DFT results

When orthorhombic LaIr2In5 in Immm is calculated with DFT (r2SCAN), the magnitude of the Ir quadrupole coupling constant is 151 MHz and the highest ν_NQR(Ir) is 75.5 MHz.

When tetragonal K4Os2OCl10 in I4/mmm is calculated with r2SCAN+rVV10, the magnitude of the O quadrupole coupling constant is 0.280 MHz and the highest ν_NQR(O) is 0.084 MHz.

When tetragonal Ba2Pt4AuIn3 in P-4m2 is calculated with DFT (r2SCAN), the magnitude of the Au quadrupole coupling constant is 62.0 MHz and the highest ν_NQR(Au) is 31.0 MHz.

We ran DFT (r2SCAN) on CoAu2Zn5 in I4/mmm and found that its magnitude of the Au quadrupole coupling constant is 62.4 MHz and its highest ν_NQR(Au) is 31.2 MHz.

When tetragonal KIrP in P4/nmm is calculated with r2SCAN+rVV10, the magnitude of the Ir quadrupole coupling constant is 173 MHz and the highest ν_NQR(Ir) is 86.5 MHz.

When Ba2AuGa4Ge3 in P-4m2 is calculated with DFT (r2SCAN), the magnitude of the Au quadrupole coupling constant is 192 MHz and the highest ν_NQR(Au) is 95.8 MHz.

We ran DFT (r2SCAN) on Mg4PdPt2Au in R-3m and found that its magnitude of the Au quadrupole coupling constant is 13.6 MHz and its highest ν_NQR(Au) is 6.80 MHz.

We ran r2SCAN+U on rhombohedral Ba4CoOs2O12 in R-3m and found that its magnitude of the Os quadrupole coupling constant is 149 MHz and its highest ν_NQR(Os) is 74.6 MHz.

We ran DFT (r2SCAN) on NaAu(NO3)4 in P21/c and found that its magnitude of the Au quadrupole coupling constant is 107 MHz and its highest ν_NQR(Au) is 54.8 MHz.

We ran DFT (r2SCAN) on tetragonal NiIr2InB in P4/mmm and found that its magnitude of the Ir quadrupole coupling constant is 403 MHz and its highest ν_NQR(Ir) is 204 MHz.

We ran DFT (r2SCAN) on La2IrGa10 in I4/mmm and found that its magnitude of the Ir quadrupole coupling constant is 106 MHz and its highest ν_NQR(Ir) is 53.1 MHz.

We ran DFT (r2SCAN) on orthorhombic SrHgCd2F8 in Pmmm and found that its magnitude of the Hg quadrupole coupling constant is 31.3 MHz and its highest ν_NQR(Hg) is 17.2 MHz.

When monoclinic CuAuAl in C2/m is calculated with DFT (r2SCAN), the magnitude of the Au quadrupole coupling constant is 180 MHz and the highest ν_NQR(Au) is 95.7 MHz.

We ran DFT (r2SCAN) on Cu4AuZn8 in I4/mmm and found that its magnitude of the Au quadrupole coupling constant is 18.2 MHz and its highest ν_NQR(Au) is 9.12 MHz.

When tetragonal SrIrGe3 in I4mm is calculated with DFT (r2SCAN), the magnitude of the Ir quadrupole coupling constant is 25.7 MHz and the highest ν_NQR(Ir) is 12.9 MHz.

We ran r2SCAN+U+rVV10 on monoclinic CuOsBr6 in C2/m and found that its magnitude of the Os quadrupole coupling constant is 357 MHz and its highest ν_NQR(Os) is 179 MHz.